DFT (PBEsol) gives a neutral aluminum vacancy (Vac_Al) in rhombohedral Zr2V3Al (R-3m, no. 166) (24-atom supercell) a N(E) within ~0.4 eV of EF of 1.622 states/eV per atom.

N12 gives hexagonal YPt3Ni2 (P6/mmm, no. 191) a N(E) within ~0.4 eV of EF of 0.884 states/eV per atom.

BLYP gives a copper-on-nickel substitution (Cu_Ni) in tetragonal MnPd6Ni (P4/mmm, no. 123) (on 1 of 4 sublattice sites) a N(E) within ~0.4 eV of EF of 1.191 states/eV per atom, a near-EF spin polarization of -20.54 % and a highest spin moment of any atom of 4.033 Bohr magnetons.

hybrid DFT (HSE06) gives monoclinic CuHgCo2S4 (P2/m, no. 10) a N(E) within ~0.4 eV of EF of 0.326 states/eV per atom.

DFT (r2SCAN) predicts that a gold-on-platinum substitution (Au_Pt) (site 4 of 4) in monoclinic La7RuPt4 (Cm, no. 8) (on 1 of 12 sublattice sites) has a N(E) within ~0.4 eV of EF of 0.743 states/eV per atom.

DFT (r2SCAN) gives trigonal PuH3 (P-3m1, no. 164) a N(E) within ~0.4 eV of EF of 0.261 states/eV per atom and a highest spin moment of any atom of 4.862 Bohr magnetons.

DFT (r2SCAN) gives orthorhombic Ag11AuSn4 (Pmmm, no. 47) (middle pair) a N(E) within ~0.4 eV of EF of 0.276 states/eV per atom and an energy of the pair relative to the two isolated defects of -0.018 eV.

DFT (r2SCAN) gives a tin-on-germanium substitution (Sn_Ge) (8-fold site) in trigonal Pd25Ge9 (P-3, no. 147) (on 1 of 9 sublattice sites) a N(E) within ~0.4 eV of EF of 0.409 states/eV per atom.

r²SCAN+SOC gives Au4Ga3Sn3 (P3m1) (remark: doubtful) a N(E) within ~0.4 eV of EF of 0.338 states/eV per atom.

SCAN gives a hafnium-on-calcium substitution (Hf_Ca) in tetragonal CaPt4Si2 (P4_2/mnm, no. 136) (on 1 of 4 sublattice sites) a N(E) within ~0.4 eV of EF of 0.408 states/eV per atom.

hybrid DFT (HSE06) gives a neutral Pt vacancy (site 1 of 2) in Pt2Ni12Si7 (P-6) (42-atom cell) a N(E) within ~0.4 eV of EF of 0.277 states/eV per atom.

DFT (PBEsol) predicts that tetragonal HfNi4 (I4/m, no. 87) has a N(E) within ~0.4 eV of EF of 1.123 states/eV per atom, a G_Hill of 57.96 GPa, an isotropic Young's modulus in the Voigt–Reuss–Hill (VRH) scheme of 158.6 GPa, an elastic tensor component C11 of 276.6 GPa, an elastic tensor component C12 of 144.2 GPa and an elastic tensor component C13 of 177.5 GPa.

rVV10 gives HfPtAl (P-62c) a N(E) within ~0.4 eV of EF of 0.419 states/eV per atom.

r²SCAN+SOC gives tetragonal TiNbGa6 (P4/mmm, no. 123) a N(E) within ~0.4 eV of EF of 0.240 states/eV per atom.

r²SCAN+rVV10 predicts that a neutral Hf vacancy (site 3 of 3) in Hf5Co4Pd (P4/mmm) (40-atom cell) has a N(E) within ~0.4 eV of EF of 0.551 states/eV per atom, a near-EF spin polarization of 38.64 %, a total spin magnetic moment of the cell of 16.77 Bohr magnetons and a highest spin moment of any atom of 1.547 Bohr magnetons.

DFT (r2SCAN) predicts that the neutral silicon self-interstitial (Si_i) in monoclinic WTi2SiC4 (Pm, no. 6) (32-atom supercell) has a N(E) within ~0.4 eV of EF of 0.340 states/eV per atom.

DFT (PBEsol) predicts that Pt2CoPdNi12 (Fmm2) has a N(E) within ~0.4 eV of EF of 1.524 states/eV per atom, a near-EF spin polarization of -63.77 %, a highest spin moment of any atom of 1.884 Bohr magnetons and a mixing energy relative to PtCoNi6 and PtPdNi6 in the Pmm2 structure of -3.153 meV atom⁻¹.

DFT (r2SCAN) predicts that a neutral hafnium-on-iridium antisite (Hf_Ir) in tetragonal HfFeIr2Co2Ga2 (P-4m2, no. 115) (32-atom supercell) has a N(E) within ~0.4 eV of EF of 0.445 states/eV per atom, a near-EF spin polarization of -6.51 %, a total spin magnetic moment of the cell of 21.11 Bohr magnetons and a highest spin moment of any atom of 3.016 Bohr magnetons.

hybrid DFT (HSE06) gives a neutral scandium vacancy (V_Sc) in cubic Sc2IrAl (Fm-3m, no. 225) (32-atom supercell) a N(E) within ~0.4 eV of EF of 0.414 states/eV per atom.

DFT (r2SCAN) predicts that a tin-on-silicon substitution (Sn_Si) in hexagonal Ti4SiN3 (P6_3/mmc, no. 194) (16.7% Sn substitution) has a N(E) within ~0.4 eV of EF of 0.460 states/eV per atom.

DFT (r2SCAN) gives hexagonal Ti2PtCuAl2 (P-6m2, no. 187) a N(E) within ~0.4 eV of EF of 0.773 states/eV per atom.

r²SCAN+SOC predicts that an iodine-on-selenium substitution (I_Se) in tetragonal Hf5Se4 (I4/m, no. 87) (on 1 of 12 sublattice sites) has a N(E) within ~0.4 eV of EF of 0.446 states/eV per atom.

MS0 predicts that rhombohedral CrSb3S8 (R-3m, no. 166) has a N(E) within ~0.4 eV of EF of 0.284 states/eV per atom, a near-EF spin polarization of -10.36 % and a highest spin moment of any atom of 2.638 Bohr magnetons.

DFT (PBEsol) predicts that a substitutional copper dopant (Cu_Pd) in Pd (on 1 of 27 sublattice sites) has a N(E) within ~0.4 eV of EF of 1.668 states/eV per atom.